Simulation summary

When Hf on the Al site neighboring an Al-site vacancy in sapphire (Al2O3) (charge +1, spin 3/2, about C1 symmetry, nucleus: O with 3 Al at 1.87 to 1.95 Å, with the most spin) is calculated with r2SCAN on HSE06 geometries (remark: the ground state is unsure), the ¹⁷O quadrupolar coupling constant C_Q is -12.0 MHz and the spin-up minus spin-down electron count in the atom's Voronoi cell is 0.742 electrons. We ran r2SCAN on HSE06 geometries on Os on the Ga site in β-Ga2O3 (charge +1, spin 1, on the Ga site with 6 O at a mean 2.00 Å, about Cs symmetry, nucleus: O with 2 Ga at 1.88 Å and 1 Os at 1.96 Å, 1.96 Å from the atom with the most spin) and found that its ¹⁷O quadrupolar coupling constant C_Q is 5.98 MHz and its spin-up minus spin-down electron count in the atom's Voronoi cell is 0.145 electrons. When Al on the Ti site neighboring F on the O site in tetragonal TiSrO3 in I4/mcm (charge +1, spin 1/2, on the O site with 4 Sr and 2 Ti at a mean 2.49 Å, about C1 symmetry, nucleus: O with 1 Al at 1.88 Å, 1 Ti at 1.90 Å and 3 Sr at 2.75 to 2.80 Å, 2.71 Å from the atom with the most spin) is calculated with r2SCAN on HSE06 geometries (remark: some of the distortion may be the host's own), the ¹⁷O quadrupolar coupling constant C_Q is -1.15 MHz and the spin-up minus spin-down electron count in the atom's Voronoi cell is 0.024 electrons. We ran r2SCAN on HSE06 geometries on Ni on the Zr site in baddeleyite (ZrO2) (charge +1, spin 1/2, about C1 symmetry, nucleus: O with 1 Ni at 1.87 Å and 3 Zr at 2.19 to 2.32 Å, 3.8 Å from the atom with the most spin) (remark: a lower, rearranged state exists) and found that its ¹⁷O quadrupolar coupling constant C_Q is -7.06 MHz and its spin-up minus spin-down electron count in the atom's Voronoi cell is -0.014 electrons.